| formula | symmetry | system | theory | remark | relative change in the (001) interplanar spacing [%] |
|---|---|---|---|---|---|
| LaNiSi | I4₁md | -3% biaxial strain in the (001) plane | r2SCAN | - | 2.932 |
| Ag₆InSi | P4/mmm | +0.5% biaxial strain in the (001) plane | r2SCAN | - | -0.684 |
| Na4SSe | P4/mmm | -2% biaxial strain in the (001) plane | PBEsol | - | 1.295 |
| Fe₃MnPtNi | P4mm | -2.25% biaxial strain in the (001) plane | PBEsol | doubtful | 2.061 |
| Ru₂Co₂Cu₃Al₇ | P4mm | +1.6% biaxial strain in the (001) plane | PBE | - | -2.059 |
| alpha-cristobalite GeO₂ | - | +1.2% biaxial strain in the (001) plane | PBEsol | - | -0.586 |
| Ag3In4 | I4/mmm | -3% biaxial strain in the (001) plane | LDA | - | 3.472 |
| AgCu₁₁Al₄ | P4̄m2 | +1.5% biaxial strain in the (001) plane | PBE | - | -2.418 |
| Y₂BiO₂ | I4/mmm | +1.5% biaxial strain in the (001) plane | PBEsol | - | -0.972 |
| CuInF₄ | C2/m | -2.4% biaxial strain in the (001) plane | PBEsol | - | 1.536 |
| defect chalcopyrite HgGa₂Se₄ | - | -1% biaxial strain in the (001) plane | r2SCAN | - | 1.130 |
| Cs₂LiLaCl₆ | P4/mmm | -3% biaxial strain in the (001) plane | PBE | - | 1.501 |
| BaCoFeAs2 | I-4m2 | +2% biaxial strain in the (001) plane | PBEsol | - | -2.233 |
| Be₁₂Co | I4/mmm | -0.5% biaxial strain in the (001) plane | PBEsol | - | 0.090 |
| GeSi₃ | P4̄m2 | -3% biaxial strain in the (001) plane | PBEsol | - | 2.378 |
| TaW₆ | I4/mmm | +1.5% biaxial strain in the (001) plane | PBE | - | -1.105 |
| LaAu₂Si₂ | I4/mmm | -0.5% biaxial strain in the (001) plane | r2SCAN | - | 0.463 |
| WGeSi | I4mm | -2% biaxial strain in the (001) plane | PBEsol | - | 0.964 |
| CsInCl₄ | P4₂/nmc | -1.5% biaxial strain in the (001) plane | PBEsol | - | 0.595 |
| HfTi₂VO₈ | P4̄m2 | +2.4% biaxial strain in the (001) plane | PBEsol | - | -3.004 |
| rutile-type NiF₂ | - | -0.8% biaxial strain in the (001) plane | r2SCAN | - | 0.698 |
| HfZr3O8 | P-4m2 | -0.8% biaxial strain in the (001) plane | PBEsol | - | 0.356 |
| PbZrO3 | P4mm | +1.5% biaxial strain in the (001) plane | PBEsol | - | -1.365 |
| Ge₅SiN₈ | I4̄ | +3% biaxial strain in the (001) plane | PBE | - | -3.087 |
| CoPtNi₂Al₄ | I4/mmm | -0.5% biaxial strain in the (001) plane | PBE | - | 0.715 |
| Pb₄SSeTe₂ | Pmm2 | +1.6% biaxial strain in the (001) plane | PBE | - | -1.133 |
| MgTe3 | P-421m | -2% biaxial strain in the (001) plane | PBEsol | - | 2.108 |
| Hf₂Nb₂CrN₅ | I4/mmm | -1.2% biaxial strain in the (001) plane | PBEsol | - | 0.758 |
| HfTiVN₃ | I4mm | +1.2% biaxial strain in the (001) plane | PBEsol | - | -0.544 |
| MgLuIn₃Tl₃ | P4̄m2 | +0.5% biaxial strain in the (001) plane | PBEsol | - | -0.879 |
| CoFeN₂ | P4̄m2 | +2.4% biaxial strain in the (001) plane | PBEsol | - | -3.224 |
| CeAgCuGe₂ | I4̄m2 | -1% biaxial strain in the (001) plane | PBE | - | 0.991 |